Relaxed structures from a DFT study of the aqueous equilibrium [Ge(H2O)4]²⁺ + H2PO4⁻ ⇌ [Ge(H2PO4)(H2O)2]⁺ + 2 H2O; ligand, in any protonation state: phosphate

They can include metastable forms and fragments. Learned potentials proposed many of the starting structures.

A dissolved species (1 Ge, 8 H, 7 O and 1 P atoms, charge +1, singlet), relaxed in B3LYP-D4 in a continuum of water:
17
pbc="F F F"
Ge 1.434 0.906 0.199
O -0.203 0.405 1.044
P -1.376 -0.495 0.567
O -2.62 -0.255 1.503
O -1.758 -0.227 -0.849
O -0.95 -1.988 0.853
O 0.522 2.866 0.128
O 0.573 0.638 -1.677
O 1.572 -1.769 -0.008
H 1.049 0.005 -2.244
H 2.299 -2.111 0.538
H 0.983 3.519 -0.429
H 1.764 -2.073 -0.911
H -0.414 2.884 -0.146
H -2.494 -0.464 2.446
H -0.375 0.302 -1.582
H -0.007 -2.143 0.565

A dissolved species (1 Ge, 6 H, 6 O and 1 P atoms, charge +1, singlet), relaxed in B3LYP-D4 in a continuum of water:
14
pbc="F F F"
Ge 1.674 1.167 0.838
O -0.983 0.389 -1.4
P 0.239 -0.646 -1.414
O 1.367 0.181 -0.762
O 0.505 -1.237 -2.734
O -0.091 -1.722 -0.276
O -0.204 2.048 0.625
O 0.864 -0.425 1.922
H -1.801 0.104 -1.845
H -0.75 -2.402 -0.501
H -0.705 2.219 1.444
H -0.805 1.593 -0.013
H 0.328 -1.059 1.387
H 0.363 -0.21 2.73

A dissolved species (1 Ge, 6 H, 6 O and 1 P atoms, charge +1, singlet), relaxed in B3LYP-D4 in a continuum of water:
14
pbc="F F F"
Ge 0.288 -0.237 -2.011
O -1.03 -0.367 -0.511
P -0.914 -0.532 0.994
O -1.795 -1.7 1.54
O -1.559 0.648 1.791
O 0.566 -0.718 1.4
O 1.715 -0.495 -0.799
O 0.372 1.833 -1.541
H -1.612 -2.585 1.175
H -1.156 1.526 1.658
H 1.199 -0.672 0.562
H 2.34 -1.178 -1.093
H 1.025 2.069 -0.856
H 0.56 2.407 -2.307

A dissolved species (1 Ge, 8 H, 7 O and 1 P atoms, charge +1, singlet), relaxed in B3LYP-D4 in a continuum of water:
17
pbc="F F F"
Ge -0.722 1.553 -0.079
O -1.284 -0.262 -0.215
P -0.735 -1.68 0.066
O -0.407 -1.785 1.605
O -1.581 -2.804 -0.372
O 0.685 -1.618 -0.696
O 1.204 1.027 -0.689
O -1.198 1.586 -2.19
O 0.311 0.697 2.197
H -0.058 -0.925 1.98
H 1.244 -2.41 -0.612
H 1.91 1.348 -0.099
H 1.311 0.044 -0.763
H -0.892 0.824 -2.715
H -0.914 2.384 -2.671
H 1.255 0.909 2.294
H -0.128 1.11 2.959

A dissolved species (1 Ge, 6 H, 6 O and 1 P atoms, charge +1, singlet), relaxed in B3LYP-D4 in a continuum of water:
14
pbc="F F F"
Ge 0.309 -0.2 -2.03
O -1.034 -0.491 -0.563
P -0.911 -0.533 0.949
O -1.775 -1.658 1.6
O -1.564 0.705 1.647
O 0.572 -0.679 1.364
O 1.737 -0.535 -0.84
O 0.436 1.796 -1.32
H -1.53 -2.576 1.378
H -1.23 1.578 1.367
H 1.208 -0.665 0.53
H 2.298 -1.275 -1.126
H 1.321 2.052 -0.999
H 0.162 2.481 -1.957

A dissolved species with 12 outer waters (1 Ge, 32 H, 19 O and 1 P atoms, charge +1, singlet), relaxed in B3LYP-D4 in a continuum of water:
53
pbc="F F F"
Ge 1.944 0.674 1.323
O 0.829 -0.536 2.343
P -0.065 -1.775 2.011
O -1.227 -1.811 3.043
O -0.519 -1.716 0.571
O 0.725 -3.082 2.322
O 0.442 1.958 1.23
O 1.278 -0.138 -0.444
O 2.116 -4.117 0.472
H 1.898 -0.816 -0.872
H 1.512 -4.685 -0.07
H 0.497 2.647 0.482
H 2.41 -3.426 -0.159
H -0.533 1.646 1.215
H -1.716 -0.91 3.243
H 0.464 -0.688 -0.213
H 1.295 -3.481 1.549
O 2.447 -2.173 -1.546
H 1.569 -2.468 -1.906
H 3.063 -2.141 -2.294
O -2.333 0.397 3.583
H -2.347 0.877 2.718
H -1.572 0.789 4.073
O 0.366 1.465 -2.547
H 1.044 1.546 -3.236
H 0.78 0.922 -1.84
O -2.706 -0.543 -0.566
H -2.381 -0.491 -1.491
H -2.007 -1.065 -0.11
O -2.092 1.495 1.101
H -2.33 2.384 0.737
H -2.354 0.824 0.416
O 0.298 3.601 -0.772
H 0.335 2.968 -1.527
H 1 4.281 -0.927
O 2.218 5.521 -1.09
H 2.176 5.981 -1.944
H 3.12 5.165 -1.05
O 0.333 -5.439 -1.155
H 0.732 -6.018 -1.822
H 0.073 -4.626 -1.642
O 0.117 0.984 4.705
H 0.479 0.442 3.975
H 0.484 1.869 4.559
O -0.158 -2.821 -1.959
H -0.619 -2.132 -2.489
H -0.339 -2.561 -1.029
O -1.436 -0.591 -3.075
H -1.875 -0.528 -3.936
H -0.823 0.18 -3.024
O -2.306 4.018 0.068
H -1.401 3.982 -0.324
H -2.904 4.165 -0.68

A dissolved species with 12 outer waters (1 Ge, 30 H, 18 O and 1 P atoms, charge +1, singlet), relaxed in B3LYP-D4 in a continuum of water:
50
pbc="F F F"
Ge 0.962 -1.218 -4.184
O -0.499 -1.533 -2.956
P -0.66 -1.638 -1.421
O -1.395 -2.987 -1.164
O -1.675 -0.538 -0.93
O 0.666 -1.525 -0.712
O 2.305 -1.598 -2.736
O 1.061 0.753 -3.75
H -1.584 -3.225 -0.166
H -1.414 0.444 -1.059
H 1.844 -1.573 -1.84
H 3.115 -0.977 -2.694
H 1.473 1.082 -2.894
H 0.188 1.254 -3.889
O -1.234 1.957 -3.97
H -1.37 2.098 -3.003
H -1.21 2.842 -4.365
O 0.845 -0.025 5.513
H 1.78 0.083 5.749
H 0.449 0.843 5.691
O 1.281 0.658 0.718
H 0.47 1.178 0.832
H 0.998 -0.144 0.204
O -1.153 1.955 -1.25
H -0.209 2.156 -1.139
H -1.64 2.494 -0.561
O -1.852 -3.51 1.275
H -0.955 -3.641 1.679
H -2.125 -2.626 1.609
O 0.437 -0.902 2.938
H 0.612 -0.552 3.844
H 0.914 -0.317 2.313
O 4.241 0.105 -2.588
H 3.7 0.807 -2.153
H 4.933 -0.129 -1.95
O 0.631 -3.581 2.411
H 1.319 -3.716 1.741
H 0.659 -2.614 2.616
O -2.539 3.31 0.569
H -2.733 2.74 1.359
H -2.083 4.089 0.921
O -3.05 1.688 2.694
H -2.768 0.77 2.447
H -3.996 1.619 2.894
O -2.123 -0.772 1.923
H -1.214 -0.783 2.316
H -1.981 -0.611 0.969
O 2.281 1.716 -1.595
H 1.972 1.409 -0.703
H 2.324 2.684 -1.553
